{"formula": "1T-TiTe2", "sg": "P-3m1", "xc": "rVV10", "lowest optical-branch frequency at the BZ center (negative for an imaginary mode) [cm⁻¹]": 95.00}
{"formula": "In4PAsSb2", "sg": "No. 38", "xc": "HSE", "lowest optical-branch frequency at the BZ center (negative for an imaginary mode) [cm⁻¹]": 39.02}
{"formula": "Rb2PdOSe", "sg": "No. 44", "case": "under +1.8% shear between [010] and [001]", "xc": "GGA-PBEsol", "lowest optical-branch frequency at the BZ center (negative for an imaginary mode) [cm⁻¹]": 49.70}
{"formula": "Cu2AgZn", "sg": "No. 123", "case": "same cell size and shape as Pd2AgZn", "xc": "DFT-LDA", "lowest optical-branch frequency at the BZ center (negative for an imaginary mode) [cm⁻¹]": 95.65}
{"formula": "CSi4", "sg": "No. 119", "xc": "PET-OMat-S (machine-learned potential)", "lowest optical-branch frequency at the BZ center (negative for an imaginary mode) [cm⁻¹]": 113.8}
{"formula": "BaHN", "sg": "Pnma", "xc": "r²SCAN", "lowest optical-branch frequency at the BZ center (negative for an imaginary mode) [cm⁻¹]": 41.34, "direction-averaged optical dielectric constant": 4.409, "orientationally averaged refractive index in the long-wavelength limit": 2.100}
{"formula": "PTO", "sg": "No. 11", "case": "(100) in-plane biaxial strain of +3%", "measured": "unstrained PbTiO3 (P4mm): electronic permittivity 7 (300 K); unstrained PbTiO3 (tetragonal, P4mm): refractive index 2.75 (at 589 nm)", "xc": "GGA-PBEsol", "lowest optical-branch frequency at the BZ center (negative for an imaginary mode) [cm⁻¹]": 39.88, "direction-averaged optical dielectric constant": 5.285, "orientationally averaged refractive index in the long-wavelength limit": 2.299}
{"formula": "Mg2Pd", "sg": "No. 139", "xc": "BEEF-vdW", "lowest optical-branch frequency at the BZ center (negative for an imaginary mode) [cm⁻¹]": 158.6}
{"formula": "BaHSI", "sg": "P63mc", "xc": "r²SCAN+D3(BJ)-ATM", "lowest optical-branch frequency at the BZ center (negative for an imaginary mode) [cm⁻¹]": 32.75, "direction-averaged optical dielectric constant": 3.295, "orientationally averaged refractive index in the long-wavelength limit": 1.815, "birefringence (ne − no)": -0.042}
{"formula": "Sn2Pb2S2TeSe", "sg": "No. 6", "case": "+2.4% [100] uniaxial strain", "xc": "r²SCAN+rVV10", "lowest optical-branch frequency at the BZ center (negative for an imaginary mode) [cm⁻¹]": 26.59}
{"formula": "PtPdNi2Si2", "sg": "No. 99", "xc": "GGA-PBEsol", "lowest optical-branch frequency at the BZ center (negative for an imaginary mode) [cm⁻¹]": 107.0, "phonon contribution to the basal-plane electrical resistivity at 300 K [μΩ cm]": 10.37, "c-axis electron-phonon resistivity at 300 K [μΩ cm]": 13.18, "electron-phonon coupling strength λ": 0.121, "mean free path le of conduction electrons at 300 K [nm]": 25.64}
{"formula": "SrPbCl4", "sg": "P4/mmm", "xc": "optB88-vdW", "lowest optical-branch frequency at the BZ center (negative for an imaginary mode) [cm⁻¹]": 45.57}
{"formula": "InAl3PSb3", "sg": "R3m", "xc": "GGA-PBEsol", "lowest optical-branch frequency at the BZ center (negative for an imaginary mode) [cm⁻¹]": 38.83}
{"formula": "HfZr2GeC4", "sg": "No. 156", "xc": "r²SCAN", "lowest optical-branch frequency at the BZ center (negative for an imaginary mode) [cm⁻¹]": 57.64, "mean phonon thermal conductivity κph at a temperature of 300 K [W/(m K)]": 39.55, "κL (⊥ c, 300 K) [W/(m K)]": 49.71, "lattice contribution to the c-axis thermal conductivity at 300 K [W/(m K)]": 19.21, "direction-averaged lattice contribution to the thermal conductivity at 300 K with every element isotopically pure [W/(m K)]": 45.71}
{"formula": "HfPtCuZn", "sg": "F-43m", "xc": "PET-OMAD-S (machine-learned potential)", "lowest optical-branch frequency at the BZ center (negative for an imaginary mode) [cm⁻¹]": 96.30}
{"formula": "Pt2Ge", "sg": "No. 194", "case": "same cell size and shape as Ni2Ge", "xc": "GGA-PBEsol", "lowest optical-branch frequency at the BZ center (negative for an imaginary mode) [cm⁻¹]": 62.00}